Computed values

DFT (r2SCAN) predicts that BaAg (space group #62) has a mass per unit volume of 5.60 g/cm^3, a formation energy with respect to competing phases of -21 meV/atom and a N(EF) of 0.67 per eV per atom. Experiment gives BaAg (Pnma) a density of 5.68 g/cm³ (FeB type, X-ray diffraction).

DFT (r2SCAN) predicts that HfPd12Ge3 (space group #123) has a mass per unit volume of 11.54 g/cm^3, a formation energy with respect to competing phases of 68 meV/atom, a cohesive energy of 4.68 eV per atom and a N(EF) of 0.21 per eV per atom.

optB86b-vdW predicts that CaAs2O6 (space group #162) has a mass per unit volume of 4.54 g/cm^3 and a formation energy with respect to competing phases of -91 meV/atom.

DFT (LDA) predicts that rock-salt LaTe (space group Fm-3m) has a mass per unit volume of 6.93 g/cm^3, a formation energy with respect to competing phases of -102 meV/atom and a N(EF) of 0.71 per eV per atom. Measurements on it find a density of 6.68 g/cm³ (cubic, theoretical density).

r2SCAN+rVV10 gives Ni3Cu4Zn (space group #12) a mass per unit volume of 9.32 g/cm^3, a formation energy with respect to competing phases of 39 meV/atom, a cohesive energy of 4.13 eV per atom and a N(EF) of 0.56 per eV per atom.

DFT (r2SCAN) gives Ru5Rh3 (space group #25) a mass per unit volume of 12.45 g/cm^3, a formation energy with respect to competing phases of 11 meV/atom, a cohesive energy of 5.97 eV per atom and a N(EF) of 0.93 per eV per atom.

r2SCAN+rVV10 gives Y6Bi5Te (space group C2/m) a mass per unit volume of 7.67 g/cm^3, a formation energy with respect to competing phases of -3 meV/atom, a cohesive energy of 4.68 eV per atom and a N(EF) of 0.21 per eV per atom.

DFT (r2SCAN) predicts that CeAgCd (space group #194) has a mass per unit volume of 8.44 g/cm^3, a formation energy with respect to competing phases of -13 meV/atom, a cohesive energy of 2.95 eV per atom and a N(EF) of 0.64 per eV per atom.

DFT (r2SCAN) gives Er2Co3Si5 (space group #15) a mass per unit volume of 7.54 g/cm^3, a formation energy with respect to competing phases of -20 meV/atom and a N(EF) of 0.37 per eV per atom.

r2SCAN+rVV10 predicts that Ni2Ta9S6 (space group #189) has a mass per unit volume of 10.78 g/cm^3, a formation energy with respect to competing phases of -18 meV/atom, a cohesive energy of 6.93 eV per atom and a N(EF) of 0.33 per eV per atom.

r2SCAN+rVV10 gives Li2PbGeS4 (space group #121) a mass per unit volume of 4.25 g/cm^3, a formation energy with respect to competing phases of -20 meV/atom and a cohesive energy of 3.80 eV per atom. In the lab, Li2PbGeS4 (I-42m) shows a density of 4.244 g/cm³ (tetragonal, 173 K, calculated from X-ray cell).

DFT (r2SCAN) gives Ba2Zr3S8 (space group #12) a mass per unit volume of 3.70 g/cm^3, a formation energy with respect to competing phases of 32 meV/atom and a cohesive energy of 5.47 eV per atom.

r2SCAN+rVV10 gives BaSnAs2 (space group I4/mcm) a mass per unit volume of 6.00 g/cm^3, a formation energy with respect to competing phases of 1 meV/atom, a cohesive energy of 3.75 eV per atom and a N(EF) of 0.02 per eV per atom.

optB86b-vdW gives Na2Pb3S4 (space group R-3m) a mass per unit volume of 5.82 g/cm^3 and a formation energy with respect to competing phases of 23 meV/atom.

DFT (r2SCAN) gives Fe3NiAs8 (space group #10) a mass per unit volume of 7.35 g/cm^3, a formation energy with respect to competing phases of 3 meV/atom, a cohesive energy of 3.64 eV per atom and a N(EF) of 0.22 per eV per atom.

DFT (r2SCAN) predicts that gamma-brass Pt2Zn11 (ISPIN = 1) has a mass per unit volume of 10.01 g/cm^3, a cohesive energy of 2.42 eV per atom and a N(EF) of 0.11 per eV per atom.